Computed values

Na2PoI6 (space group I4/m) by PBEsol (remark: doubtful) => orientationally averaged effective hole mass (harmonic average) 1.331 m0
VAg3SSe3 (space group R3m) by r2SCAN => orientationally averaged effective hole mass (harmonic average) 0.668 m0
RbY2TlSe4 (space group P-6m2) by SCAN+rVV10 => orientationally averaged effective hole mass (harmonic average) 0.718 m0
In2C3N6 (space group C2/m) by r2SCAN (remark: doubtful) => orientationally averaged effective hole mass (harmonic average) 2.547 m0
Al2MgGeN4 (space group Pm) by r2SCAN => orientationally averaged effective hole mass (harmonic average) 1.166 m0
Ag3Sb11 (silver antimonide) (space group Cm) by r2SCAN (remark: doubtful) => orientationally averaged effective hole mass (harmonic average) 0.526 m0
ordered HfSnSe2.5S1.5 (space group Cm) by rVV10 => orientationally averaged effective hole mass (harmonic average) 0.728 m0, GH 18.20 GPa, Young's modulus E in the Hill approximation 46.41 GPa, frequency of the highest optical mode at Γ in the computed cell 291.9 cm-1, enthalpy of mixing ΔH_mix from the P3m1 end members HfSnS4 and HfSnSe4 -5.113 meV per atom, Hill-averaged Poisson ratio 0.275
HgCd2SSe2 (space group P3m1) by r2SCAN => orientationally averaged effective hole mass (harmonic average) 0.131 m0
Mg3Cd2ZnS6 (space group P-4m2) by r2SCAN => orientationally averaged effective hole mass (harmonic average) 0.590 m0
AsSeCl (space group P63mc) by LDA => orientationally averaged effective hole mass (harmonic average) 0.701 m0, GH 20.23 GPa, Young's modulus E in the Hill approximation 50.81 GPa, elastic stiffness coefficient c11 90.70 GPa, elastic stiffness coefficient c12 29.13 GPa
FrBaF3 (francium barium fluoride) (space group R3c) by N12 (remark: doubtful) => orientationally averaged effective hole mass (harmonic average) 1.934 m0
Lu2LaF3At6 (space group Cm) by BEEF-vdW => orientationally averaged effective hole mass (harmonic average) 0.503 m0